Calculated properties

Al2CuTi in P4mm, no. 99 was studied in OFR2, where its density of states within about 0.2 eV of the Fermi energy equals 0.653 states/eV per atom and its mean carrier speed at the Fermi energy equals 3.876 10⁵ m/s. Within DFT (LDA), W5Mo2 in R-3m, no. 166 is found to have a density of states within about 0.2 eV of the Fermi energy of 0.513 states/eV per atom. AlTaTi2 in Fm-3m, no. 225 was studied in DFT-r2SCAN, where its density of states within about 0.2 eV of the Fermi energy equals 0.978 states/eV per atom, its mean carrier speed at the Fermi energy equals 3.332 10⁵ m/s, its ħω_p (directional average) equals 4.382 eV and its orientationally averaged ρλ figure of merit equals 9.375 10⁻¹⁶ Ω m². Ti2PdSi2 in P4/mbm was studied in MS-B86bl, where its density of states within about 0.2 eV of the Fermi energy equals 0.501 states/eV per atom. Within rev-vdW-DF2, PdCoZr4 in P4/mmm, no. 123 is found to have a density of states within about 0.2 eV of the Fermi energy of 0.910 states/eV per atom, a spin polarization near EF of -7.82 % and a largest on-site spin moment of 0.434 Bohr magnetons. Co3NbSi4 in R3, no. 146 was studied in TM, where its density of states within about 0.2 eV of the Fermi energy equals 0.850 states/eV per atom. Within DFT-PBEsol, PdKLiH2 in I4mm, no. 107 is found to have a density of states within about 0.2 eV of the Fermi energy of 0.068 states/eV per atom. Within PBEsol+SOC, MnTlF6 in R-3, no. 148 is found to have a density of states within about 0.2 eV of the Fermi energy of 0.304 states/eV per atom, a largest on-site spin moment of 3.479 Bohr magnetons and a maximum absolute local orbital moment of 0.025 Bohr magnetons. IrRuMnNb in F-43m, no. 216 (+1% biaxial strain in (111), no Poisson relaxation) was studied in DFT (LDA), where its density of states within about 0.2 eV of the Fermi energy equals 0.435 states/eV per atom, its mean carrier speed at the Fermi energy equals 3.879 10⁵ m/s, its spin polarization near EF equals 28.19 % and its largest on-site spin moment equals 3.587 Bohr magnetons. VTaSi2P2 in P4mm, no. 99 (cell parameters taken from TaVSi2As2) was studied in DFT-r2SCAN, where its density of states within about 0.2 eV of the Fermi energy equals 0.276 states/eV per atom. Within PBEsol+SOC, CuCrTe4 in P2/m, no. 10 (cell parameters taken from CrAuTe4) is found to have a density of states within about 0.2 eV of the Fermi energy of 0.390 states/eV per atom, a largest on-site spin moment of 2.965 Bohr magnetons and a maximum absolute local orbital moment of 0.003 Bohr magnetons. SnIrSc in F-43m, no. 216 was studied in vdW-DF3-opt1, where its density of states within about 0.2 eV of the Fermi energy equals 1.150 states/eV per atom and its mean carrier speed at the Fermi energy equals 3.201 10⁵ m/s. PdSrSb in P6_3/mmc, no. 194 was studied in r2SCAN+rVV10, where its density of states within about 0.2 eV of the Fermi energy equals 0.754 states/eV per atom. GaCoRuTi in F-43m, no. 216 (at 4 GPa) was studied in DFT-r2SCAN, where its density of states within about 0.2 eV of the Fermi energy equals 0.109 states/eV per atom. Within DFT-HSE06, MoWTaP3 in Cm, no. 8 is found to have a density of states within about 0.2 eV of the Fermi energy of 0.417 states/eV per atom. In3GaTe6 in R3 was studied in DFT-PBEsol, where its density of states within about 0.2 eV of the Fermi energy equals 0.155 states/eV per atom.